Relaxed structures from a DFT study of Se on Si's site next to interstitial F in Si (Fd-3m)

They can include metastable forms and reference structures, such as a clean host or a free molecule. Learned potentials proposed many of the starting structures, and made any amorphous part.

A periodic cell (FSeSi255, charge +1), relaxed in HSE06:
257
Lattice="-10.8781 10.8781 10.8781 10.8781 -10.8781 10.8781 10.8781 10.8781 -10.8781" pbc="T T T"
Si 10.877 10.874 -10.872
Si 9.516 9.516 -9.514
Si 8.159 10.876 -8.155
Si 6.8 9.52 -6.795
Si 12.234 9.516 -6.799
Si 5.44 5.448 -5.434
Si 8.162 8.163 -5.436
Si 13.594 8.156 -5.443
Si 5.444 10.88 -5.435
Si 6.805 6.805 -4.078
Si 12.236 6.796 -4.083
Si 4.082 9.523 -4.077
Si 9.522 9.521 -4.075
Si 6.804 12.24 -4.072
Si 4.094 4.156 -4.003
Si 13.593 5.396 -2.763
Si 5.44 2.725 -2.711
Si 8.159 5.44 -2.719
Si 2.713 5.485 -2.674
Si 5.44 8.162 -2.718
Si 10.88 8.158 -2.717
Si 2.721 10.882 -2.72
Si 8.166 10.88 -2.709
Si 5.435 13.601 -2.724
Si 4.083 1.364 -1.353
Si 6.805 4.081 -1.354
Si 12.236 4.075 -1.363
Si 17.69 4.055 -1.373
Si 14.994 6.719 -1.44
Si 9.52 6.8 -1.359
Si 1.364 9.524 -1.359
Si 6.799 9.522 -1.359
Si 4.078 12.242 -1.362
Si 6.793 14.959 -1.367
Si 4.075 17.678 -1.36
Si 1.356 20.393 -1.353
Si 20.392 1.354 -1.347
Si 1.365 4.084 -1.347
Si 4.084 6.827 -1.332
Si 13.631 8.052 -0.107
Si 5.44 0.002 0.003
Si 16.301 0.001 0.016
Si 2.724 2.72 0.006
Si 8.162 2.723 0.004
Si 13.594 2.716 -0.003
Si 19.04 2.711 0.008
Si 0.009 5.436 0.008
Si 5.44 5.441 0.003
Si 10.88 5.441 -0.001
Si 16.335 5.405 -0.018
Si 2.718 8.175 0.016
Si 8.154 8.156 -0.003
Si 10.889 10.844 0.009
Si 0.003 10.882 -0.003
Si 5.436 10.88 -0.002
Si 2.718 13.602 -0.005
Si 8.15 13.603 -0.002
Si -0.004 16.313 0.004
Si 5.435 16.319 -0.002
Si 2.717 19.035 0.003
Si 12.268 6.792 1.345
Si 4.071 -1.352 1.359
Si 9.516 -1.355 1.357
Si 14.949 -1.36 1.368
Si 1.366 1.353 1.361
Si 6.8 1.364 1.361
Si 12.234 1.359 1.358
Si 17.675 1.356 1.365
Si -1.334 4.053 1.36
Si 4.082 4.082 1.364
Si 9.522 4.084 1.362
Si 14.964 4.068 1.352
Si 1.364 6.8 1.365
Si 6.799 6.8 1.363
Si -1.349 9.511 1.352
Si 4.08 9.526 1.368
Si 9.497 9.524 1.365
Si 1.36 12.241 1.357
Si 6.792 12.242 1.356
Si 4.075 14.96 1.357
Si 1.355 17.675 1.361
Si 5.423 -2.703 2.72
Si 10.877 -2.713 2.715
Si 16.318 -2.716 2.721
Si 2.719 0 2.723
Si 8.159 0.004 2.718
Si 13.597 0.004 2.72
Si 0.015 2.704 2.724
Si 5.444 2.724 2.721
Si 10.878 2.721 2.718
Si 16.319 2.716 2.723
Si -2.677 5.396 2.724
Si 2.721 5.439 2.723
Si 8.166 5.45 2.721
Si 13.604 5.425 2.713
Si 0.003 8.156 2.723
Si 5.436 8.157 2.721
Si 10.889 8.168 2.685
Si -2.706 10.872 2.713
Si 2.716 10.878 2.72
Si 8.142 10.886 2.727
Si -0.001 13.597 2.718
Si 5.432 13.598 2.715
Si 2.716 16.317 2.718
Si -0.005 19.032 2.721
Si 9.514 -4.066 4.073
Si 14.961 -4.072 4.083
Si 6.797 -1.354 4.075
Si 12.244 -1.358 4.072
Si -1.359 1.358 4.081
Si 4.081 1.363 4.079
Si 9.519 1.362 4.077
Si 14.959 1.359 4.082
Si -4.076 4.076 4.08
Si 1.362 4.078 4.081
Si 6.804 4.087 4.081
Si 12.24 4.077 4.077
Si -1.356 6.796 4.08
Si 4.078 6.797 4.083
Si 9.532 6.813 4.083
Si 1.36 9.516 4.082
Si 6.792 9.515 4.083
Si -1.357 12.236 4.077
Si 4.078 12.231 4.072
Si 9.486 12.251 4.092
Si 1.357 14.956 4.077
Si 6.785 14.962 4.073
Si -1.367 17.672 4.081
Si 4.074 17.678 4.075
Si 12.09 9.481 4.227
Si 10.868 -5.416 5.449
Si 8.162 -2.711 5.43
Si 13.602 -2.713 5.439
Si 0 -0.001 5.44
Si 5.441 0.004 5.435
Si 10.893 0.005 5.423
Si -2.717 2.717 5.443
Si 2.721 2.719 5.44
Si 8.161 2.724 5.436
Si 13.599 2.721 5.438
Si -5.439 5.441 5.436
Si 0.002 5.437 5.443
Si 5.435 5.435 5.442
Si 10.883 5.441 5.434
Si -2.722 8.158 5.436
Si 2.718 8.154 5.443
Si 8.15 8.157 5.444
Si -0.001 10.877 5.438
Si 5.432 10.874 5.439
Si -2.722 13.593 5.434
Si 2.714 13.582 5.423
Si 8.135 13.608 5.449
Si -0.005 16.315 5.436
Si 5.431 16.314 5.43
Si 10.767 10.89 5.55
Si 9.518 -6.799 6.798
Si 6.812 -4.093 6.774
Si 12.243 -4.066 6.803
Si 4.086 -1.367 6.787
Si 9.544 -1.359 6.772
Si 1.362 1.358 6.796
Si 6.802 1.361 6.795
Si 12.24 1.362 6.797
Si -1.359 4.078 6.802
Si 4.076 4.075 6.803
Si 9.519 4.083 6.797
Si 14.954 4.084 6.794
Si -4.081 6.8 6.796
Si 1.358 6.794 6.806
Si 6.793 6.792 6.8
Si 12.234 6.813 6.785
Si -6.805 9.524 6.819
Si -1.365 9.521 6.794
Si 4.075 9.516 6.801
Si -4.093 12.242 6.785
Si 1.357 12.236 6.797
Si 6.785 12.232 6.803
Si 4.079 14.931 6.772
Si -1.363 14.956 6.797
Si 9.442 9.503 6.875
Si 5.457 -2.737 8.124
Si 2.726 -0.007 8.145
Si 8.201 0.005 8.116
Si 10.868 -8.148 8.181
Si 8.162 -5.442 8.155
Si 10.887 -2.711 8.155
Si 0.005 2.715 8.16
Si 5.439 2.717 8.161
Si 10.88 2.724 8.156
Si -2.72 5.44 8.157
Si 2.718 5.431 8.169
Si 8.158 5.438 8.159
Si 13.596 5.45 8.15
Si -5.437 8.156 8.163
Si -0.004 8.163 8.154
Si 5.435 8.157 8.16
Si 10.872 8.157 8.167
Si -8.167 10.886 8.175
Si -2.73 10.88 8.15
Si 2.716 10.876 8.158
Si 8.112 10.885 8.204
Si -0.005 13.595 8.156
Si 5.431 13.589 8.155
Si 6.878 -1.396 9.438
Si 9.542 -4.092 9.505
Si 1.39 -1.374 9.511
Si 4.093 1.33 9.511
Si -1.346 1.364 9.532
Si 9.522 1.361 9.515
Si 1.356 4.066 9.532
Si 6.797 4.077 9.519
Si 12.236 4.087 9.513
Si -1.361 6.805 9.511
Si 4.075 6.799 9.519
Si 9.517 6.792 9.524
Si -4.081 9.522 9.518
Si 1.355 9.52 9.516
Si 6.77 9.513 9.546
Si -1.367 12.24 9.513
Si 4.074 12.234 9.519
Si 5.545 -0.034 10.772
Si 8.192 -2.737 10.86
Si 2.753 2.708 10.887
Si 8.156 2.717 10.877
Si -0.006 5.448 10.876
Si 5.441 5.444 10.875
Si -2.721 8.162 10.876
Si 2.717 8.162 10.876
Si 8.157 8.157 10.881
Si -0.005 10.88 10.873
Si 4.342 -1.623 11.974
Si 6.878 -4.159 12.201
Si 6.805 1.33 12.223
Si 1.212 1.508 12.2
Si 4.073 4.1 12.243
Si 9.513 4.075 12.24
Si -1.436 4.156 12.222
Si -4.108 6.827 12.232
Si 1.356 6.806 12.234
Si 6.797 6.799 12.241
F 3.409 -0.694 12.905
Si 5.545 -2.826 13.563
Si 5.43 2.708 13.563
Si -0.111 2.831 13.609
Si 8.148 5.431 13.599
Si -2.766 5.485 13.604
Si 2.711 5.456 13.605
Se 1.966 0.754 14.351
Si 4.093 -4.086 14.927
Si 6.805 -1.374 14.927
Si 1.347 4.111 14.97
Si 6.785 4.066 14.961
Si 4.117 1.508 15.105
Si 2.753 -2.71 16.305
Si 5.43 -0.034 16.305
Si 2.708 2.831 16.428
Si 1.347 1.373 17.709

A periodic cell (FSeSi255, charge +1), relaxed in DD-r2SCAN (8.5% exact exchange):
257
Lattice="-10.8755 10.8755 10.8755 10.8755 -10.8755 10.8755 10.8755 10.8755 -10.8755" pbc="T T T"
Si 10.875 10.871 -10.869
Si 9.514 9.513 -9.512
Si 8.157 10.873 -8.153
Si 6.799 9.517 -6.793
Si 12.231 9.514 -6.798
Si 5.439 5.446 -5.432
Si 8.16 8.16 -5.434
Si 13.59 8.154 -5.442
Si 5.443 10.877 -5.433
Si 6.804 6.803 -4.077
Si 12.233 6.794 -4.082
Si 4.081 9.52 -4.076
Si 9.521 9.518 -4.074
Si 6.802 12.237 -4.071
Si 4.094 4.154 -4.002
Si 13.59 5.394 -2.762
Si 5.439 2.724 -2.71
Si 8.158 5.438 -2.718
Si 2.712 5.483 -2.673
Si 5.439 8.16 -2.717
Si 10.878 8.156 -2.716
Si 2.72 10.879 -2.72
Si 8.164 10.877 -2.708
Si 5.434 13.598 -2.723
Si 4.082 1.363 -1.353
Si 6.804 4.08 -1.354
Si 12.233 4.074 -1.363
Si 17.686 4.054 -1.373
Si 14.99 6.717 -1.44
Si 9.518 6.798 -1.358
Si 1.364 9.521 -1.358
Si 6.797 9.52 -1.358
Si 4.077 12.239 -1.361
Si 6.791 14.955 -1.366
Si 4.074 17.674 -1.36
Si 1.355 20.387 -1.353
Si 20.387 1.353 -1.346
Si 1.365 4.083 -1.346
Si 4.083 6.825 -1.332
Si 13.629 8.05 -0.107
Si 5.439 0.002 0.003
Si 16.297 0.001 0.016
Si 2.723 2.719 0.007
Si 8.16 2.722 0.004
Si 13.59 2.715 -0.003
Si 19.035 2.71 0.008
Si 0.009 5.434 0.008
Si 5.439 5.439 0.004
Si 10.878 5.44 -0.001
Si 16.331 5.403 -0.018
Si 2.718 8.172 0.016
Si 8.153 8.154 -0.002
Si 10.888 10.842 0.01
Si 0.003 10.879 -0.003
Si 5.434 10.877 -0.002
Si 2.717 13.599 -0.005
Si 8.148 13.599 -0.002
Si -0.004 16.309 0.004
Si 5.434 16.315 -0.002
Si 2.716 19.03 0.003
Si 12.266 6.791 1.345
Si 4.07 -1.352 1.359
Si 9.514 -1.355 1.356
Si 14.946 -1.36 1.367
Si 1.366 1.352 1.361
Si 6.799 1.363 1.36
Si 12.231 1.359 1.357
Si 17.671 1.355 1.365
Si -1.333 4.052 1.36
Si 4.081 4.08 1.364
Si 9.521 4.083 1.362
Si 14.961 4.067 1.352
Si 1.364 6.798 1.365
Si 6.797 6.799 1.363
Si -1.348 9.509 1.352
Si 4.079 9.524 1.367
Si 9.496 9.522 1.365
Si 1.36 12.238 1.357
Si 6.79 12.239 1.356
Si 4.074 14.956 1.356
Si 1.355 17.671 1.36
Si 5.421 -2.703 2.72
Si 10.875 -2.712 2.714
Si 16.314 -2.716 2.721
Si 2.718 0 2.722
Si 8.157 0.003 2.717
Si 13.594 0.003 2.719
Si 0.015 2.703 2.724
Si 5.443 2.723 2.72
Si 10.876 2.72 2.717
Si 16.316 2.715 2.723
Si -2.676 5.395 2.723
Si 2.72 5.437 2.722
Si 8.164 5.448 2.72
Si 13.601 5.424 2.712
Si 0.003 8.154 2.723
Si 5.434 8.155 2.721
Si 10.888 8.166 2.685
Si -2.706 10.868 2.712
Si 2.715 10.875 2.719
Si 8.14 10.883 2.727
Si -0.001 13.594 2.717
Si 5.431 13.594 2.714
Si 2.715 16.312 2.717
Si -0.005 19.027 2.72
Si 9.511 -4.065 4.072
Si 14.957 -4.072 4.082
Si 6.796 -1.354 4.074
Si 12.242 -1.358 4.071
Si -1.358 1.357 4.08
Si 4.08 1.363 4.078
Si 9.517 1.361 4.076
Si 14.956 1.359 4.081
Si -4.075 4.074 4.08
Si 1.361 4.077 4.08
Si 6.802 4.085 4.08
Si 12.237 4.075 4.076
Si -1.356 6.794 4.08
Si 4.077 6.795 4.082
Si 9.53 6.811 4.082
Si 1.36 9.514 4.081
Si 6.79 9.512 4.082
Si -1.357 12.232 4.076
Si 4.077 12.228 4.071
Si 9.481 12.248 4.092
Si 1.357 14.952 4.076
Si 6.783 14.958 4.072
Si -1.367 17.667 4.08
Si 4.072 17.674 4.074
Si 12.087 9.478 4.225
Si 10.864 -5.414 5.448
Si 8.16 -2.711 5.429
Si 13.598 -2.712 5.438
Si 0 -0.002 5.439
Si 5.44 0.004 5.434
Si 10.891 0.005 5.422
Si -2.717 2.716 5.442
Si 2.72 2.718 5.439
Si 8.159 2.723 5.435
Si 13.596 2.72 5.437
Si 0.002 5.435 5.442
Si 5.433 5.433 5.441
Si 10.88 5.439 5.433
Si -2.722 8.156 5.435
Si 2.717 8.151 5.442
Si 8.148 8.155 5.443
Si -0.001 10.874 5.437
Si 5.431 10.871 5.438
Si -2.721 13.589 5.433
Si 2.714 13.579 5.422
Si 8.132 13.605 5.448
Si -0.005 16.31 5.435
Si 5.429 16.309 5.429
Si 10.764 10.886 5.549
Si 9.516 -6.797 6.797
Si 6.81 -4.092 6.773
Si 12.241 -4.065 6.802
Si 4.085 -1.367 6.785
Si 9.542 -1.359 6.771
Si 1.361 1.357 6.794
Si 6.8 1.361 6.793
Si 12.237 1.361 6.796
Si -1.358 4.077 6.8
Si 4.076 4.073 6.802
Si 9.517 4.081 6.796
Si 14.951 4.083 6.792
Si -4.08 6.798 6.795
Si 1.357 6.792 6.804
Si 6.791 6.79 6.799
Si 12.231 6.811 6.783
Si -6.804 9.522 6.817
Si -1.364 9.518 6.792
Si 4.074 9.513 6.799
Si -4.092 12.238 6.783
Si 1.357 12.232 6.796
Si 6.783 12.229 6.802
Si 4.078 14.927 6.77
Si -1.363 14.952 6.796
Si 9.44 9.5 6.873
Si 5.456 -2.737 8.122
Si 2.725 -0.007 8.143
Si 8.199 0.004 8.114
Si 13.593 5.448 8.148
Si -2.73 10.877 8.148
Si 10.864 -8.146 8.181
Si 8.16 -5.441 8.153
Si 10.884 -2.711 8.153
Si 0.005 2.714 8.158
Si 5.438 2.716 8.159
Si 10.878 2.723 8.154
Si -2.72 5.438 8.155
Si 2.717 5.429 8.167
Si 8.156 5.436 8.157
Si -5.436 8.154 8.16
Si -0.004 8.16 8.152
Si 5.434 8.155 8.158
Si 10.87 8.155 8.165
Si -8.165 10.883 8.173
Si 2.715 10.873 8.156
Si 8.111 10.882 8.202
Si -0.005 13.592 8.154
Si 5.429 13.585 8.153
Si 6.876 -1.396 9.436
Si 9.54 -4.092 9.503
Si 1.39 -1.374 9.51
Si 4.092 1.328 9.51
Si -1.346 1.363 9.53
Si 9.52 1.361 9.513
Si 1.356 4.064 9.53
Si 6.795 4.076 9.517
Si 12.233 4.085 9.511
Si -1.361 6.803 9.509
Si 4.074 6.796 9.517
Si 9.514 6.79 9.522
Si -4.08 9.52 9.515
Si 1.355 9.517 9.514
Si 6.769 9.51 9.544
Si -1.367 12.237 9.511
Si 4.072 12.23 9.517
Si 5.543 -0.035 10.77
Si 8.191 -2.737 10.857
Si 2.752 2.706 10.885
Si 8.154 2.716 10.875
Si -0.006 5.446 10.874
Si 5.44 5.441 10.873
Si -2.721 8.16 10.874
Si 2.717 8.16 10.874
Si 8.155 8.155 10.879
Si -0.005 10.877 10.87
Si 4.342 -1.625 11.97
Si 6.877 -4.158 12.198
Si 6.803 1.328 12.221
Si 1.212 1.506 12.196
Si 4.072 4.098 12.241
Si 9.511 4.073 12.237
Si -1.436 4.154 12.219
Si -4.107 6.825 12.229
Si 1.355 6.804 12.231
Si 6.795 6.796 12.239
F 3.411 -0.697 12.9
Si 5.544 -2.825 13.559
Si 5.428 2.706 13.561
Si -0.112 2.83 13.605
Si 8.146 5.429 13.596
Si -2.765 5.483 13.601
Si 2.711 5.454 13.602
Se 1.972 0.747 14.341
Si 4.092 -4.084 14.923
Si 6.803 -1.374 14.923
Si 1.345 4.112 14.967
Si 6.783 4.064 14.957
Si 4.117 1.507 15.101
Si 5.438 -5.435 16.31
Si 2.752 -2.709 16.3
Si 5.428 -0.034 16.301
Si 2.708 2.83 16.425
Si 1.345 1.373 17.707

A periodic cell (FSeSi255, charge +1), relaxed in r2SCAN:
257
Lattice="-10.8885 10.8885 10.8885 10.8885 -10.8885 10.8885 10.8885 10.8885 -10.8885" pbc="T T T"
Si 10.887 10.884 -10.88
Si 9.525 9.524 -9.522
Si 8.167 10.887 -8.162
Si 6.807 9.528 -6.801
Si 12.246 9.525 -6.805
Si 5.447 5.452 -5.439
Si 8.17 8.17 -5.441
Si 13.607 8.163 -5.449
Si 5.45 10.89 -5.439
Si 9.525 4.082 -4.084
Si 6.813 6.81 -4.082
Si 12.248 6.801 -4.088
Si 4.087 9.531 -4.08
Si 9.532 9.53 -4.079
Si 6.811 12.252 -4.076
Si 4.1 4.159 -4.006
Si 13.605 5.395 -2.772
Si 5.446 2.729 -2.71
Si 8.168 5.444 -2.721
Si 2.715 5.489 -2.675
Si 5.446 8.169 -2.72
Si 10.891 8.166 -2.72
Si 2.724 10.891 -2.722
Si 8.175 10.89 -2.711
Si 5.44 13.614 -2.726
Si 15.01 6.715 -1.452
Si 4.087 1.365 -1.352
Si 9.522 1.362 -1.364
Si 6.813 4.085 -1.353
Si 12.249 4.078 -1.366
Si 17.707 4.06 -1.372
Si 9.53 6.806 -1.36
Si 1.365 9.532 -1.359
Si 6.807 9.53 -1.36
Si 4.083 12.253 -1.362
Si 6.8 14.972 -1.367
Si 4.08 17.694 -1.36
Si 1.357 20.412 -1.352
Si 20.411 1.355 -1.346
Si 1.366 4.088 -1.346
Si 4.089 6.832 -1.333
Si 13.648 8.043 -0.12
Si 5.446 0.002 0.005
Si 16.317 0.001 0.016
Si 2.726 2.723 0.008
Si 8.171 2.725 0.005
Si 13.607 2.718 -0.002
Si 19.058 2.714 0.009
Si 0.008 5.441 0.009
Si 5.446 5.446 0.005
Si 10.891 5.445 -0.002
Si 16.349 5.412 -0.017
Si 2.721 8.181 0.016
Si 8.164 8.164 -0.002
Si 0.004 10.892 -0.002
Si 5.442 10.889 -0.001
Si 10.906 10.854 0.013
Si 2.721 13.614 -0.004
Si 8.159 13.614 -0.001
Si -0.003 16.328 0.005
Si 5.441 16.333 -0.001
Si 2.72 19.053 0.005
Si 12.282 6.796 1.345
Si 4.074 -1.352 1.362
Si 9.526 -1.358 1.359
Si 14.965 -1.363 1.369
Si 1.364 1.358 1.364
Si 6.807 1.364 1.363
Si 12.247 1.36 1.36
Si 17.692 1.357 1.367
Si -1.344 4.066 1.363
Si 4.086 4.085 1.366
Si 9.533 4.087 1.364
Si 14.978 4.072 1.355
Si 1.365 6.806 1.367
Si 6.806 6.807 1.366
Si -1.35 9.52 1.355
Si 4.084 9.534 1.369
Si 9.509 9.533 1.368
Si 1.361 12.251 1.36
Si 6.8 12.252 1.358
Si -1.365 14.966 1.364
Si 4.079 14.972 1.359
Si 1.357 17.691 1.363
Si 5.428 -2.706 2.723
Si 10.89 -2.717 2.718
Si 16.334 -2.72 2.725
Si 2.719 0.002 2.726
Si 8.168 0.003 2.721
Si 13.612 0.003 2.722
Si 0.009 2.713 2.727
Si 5.449 2.726 2.724
Si 10.889 2.723 2.721
Si 16.335 2.719 2.726
Si -2.694 5.416 2.724
Si 2.723 5.443 2.727
Si 13.617 5.43 2.716
Si 8.175 5.454 2.723
Si 0.003 8.163 2.726
Si 5.441 8.165 2.725
Si 10.902 8.172 2.687
Si -2.708 10.882 2.716
Si 2.719 10.886 2.722
Si 8.151 10.895 2.731
Si -0.001 13.609 2.721
Si 5.438 13.609 2.718
Si 2.719 16.331 2.721
Si -0.005 19.049 2.724
Si 9.525 -4.072 4.077
Si 14.975 -4.078 4.088
Si 6.805 -1.356 4.079
Si 12.259 -1.361 4.075
Si -1.361 1.36 4.086
Si 4.085 1.364 4.083
Si 9.529 1.362 4.081
Si 14.974 1.36 4.087
Si -4.082 4.082 4.085
Si 1.362 4.082 4.086
Si 6.811 4.09 4.085
Si 12.252 4.079 4.082
Si -1.36 6.803 4.085
Si 4.082 6.803 4.088
Si 9.542 6.817 4.087
Si 1.361 9.524 4.087
Si 6.799 9.523 4.088
Si -1.358 12.247 4.082
Si 4.082 12.24 4.075
Si 9.494 12.261 4.099
Si 1.359 14.969 4.081
Si 6.793 14.974 4.077
Si -1.368 17.688 4.085
Si 4.078 17.694 4.079
Si 12.101 9.478 4.235
Si 8.172 -2.715 5.434
Si 13.615 -2.716 5.446
Si 0 -0.001 5.445
Si 5.447 0.003 5.44
Si 10.907 0.004 5.427
Si -2.72 2.721 5.448
Si 2.723 2.721 5.445
Si 8.169 2.726 5.441
Si 13.613 2.723 5.445
Si 0 5.442 5.448
Si 5.44 5.44 5.448
Si 10.893 5.445 5.441
Si -2.727 8.166 5.442
Si 2.72 8.16 5.45
Si 8.158 8.163 5.45
Si -0.001 10.886 5.445
Si 5.438 10.883 5.446
Si -2.723 13.605 5.441
Si 2.717 13.592 5.427
Si -0.004 16.329 5.441
Si 5.437 16.327 5.434
Si 10.879 -5.421 5.457
Si 8.143 13.62 5.457
Si 10.779 10.897 5.557
Si 9.528 -6.806 6.807
Si 6.82 -4.099 6.779
Si 12.255 -4.07 6.812
Si 4.091 -1.369 6.793
Si 9.558 -1.362 6.775
Si 1.364 1.358 6.804
Si 6.809 1.362 6.8
Si 12.253 1.362 6.804
Si -1.36 4.081 6.81
Si 4.081 4.078 6.81
Si 9.528 4.085 6.805
Si 14.969 4.088 6.801
Si -4.085 6.806 6.804
Si 1.358 6.799 6.813
Si 6.8 6.798 6.807
Si 12.243 6.816 6.798
Si -6.812 9.533 6.828
Si -1.366 9.529 6.801
Si 4.079 9.523 6.808
Si 1.359 12.246 6.804
Si 6.791 12.244 6.812
Si -4.094 12.256 6.798
Si 4.083 14.941 6.775
Si 9.451 9.51 6.882
Si 5.464 -2.743 8.128
Si 8.215 0.005 8.116
Si 10.878 -8.156 8.192
Si 8.17 -5.448 8.164
Si 10.896 -2.714 8.164
Si 2.73 -0.009 8.153
Si 0.006 2.716 8.169
Si 5.445 2.719 8.169
Si 10.892 2.726 8.164
Si -2.722 5.444 8.166
Si 2.72 5.435 8.177
Si 8.166 5.442 8.168
Si 13.609 5.453 8.162
Si -5.442 8.164 8.172
Si -0.004 8.17 8.163
Si 5.441 8.164 8.168
Si 10.881 8.164 8.179
Si -8.174 10.896 8.186
Si -2.731 10.889 8.162
Si 2.719 10.886 8.166
Si 8.121 10.895 8.213
Si -0.004 13.607 8.164
Si 5.436 13.602 8.164
Si 6.895 -1.4 9.437
Si 9.55 -4.097 9.517
Si 1.394 -1.379 9.522
Si 4.1 1.328 9.522
Si -1.344 1.362 9.543
Si 9.532 1.361 9.523
Si 1.359 4.066 9.543
Si 6.804 4.08 9.529
Si 12.248 4.088 9.524
Si -1.362 6.81 9.522
Si 4.08 6.803 9.529
Si 9.525 6.797 9.536
Si -4.084 9.53 9.529
Si 1.357 9.527 9.526
Si 4.078 12.245 9.53
Si 6.778 9.521 9.556
Si 5.566 -0.038 10.769
Si 8.198 -2.739 10.871
Si 2.756 2.705 10.901
Si 8.165 2.719 10.886
Si 5.446 5.446 10.887
Si -0.004 5.451 10.887
Si -2.723 8.169 10.888
Si 2.721 8.168 10.887
Si 8.164 8.164 10.894
Si -0.003 10.889 10.885
Si 4.331 -1.61 11.959
Si 6.86 -4.139 12.218
Si 6.814 1.329 12.233
Si 1.215 1.506 12.218
Si -1.435 4.156 12.234
Si -4.11 6.832 12.245
Si 1.358 6.81 12.246
Si 4.078 4.101 12.256
Si 6.803 6.804 12.254
F 3.332 -0.615 12.751
Si 5.516 -2.794 13.583
Si 5.438 2.708 13.576
Si -0.111 2.832 13.626
Si 8.156 5.436 13.612
Si -2.766 5.488 13.617
Si 2.715 5.459 13.619
Se 1.985 0.737 14.372
Si 4.091 -4.088 14.946
Si 6.81 -1.37 14.946
Si 1.349 4.116 14.988
Si 6.793 4.068 14.976
Si 4.132 1.509 15.123
Si 5.444 -5.44 16.331
Si 2.752 -2.717 16.329
Si 5.439 -0.031 16.329
Si 2.714 2.831 16.446
Si 1.348 1.373 17.73
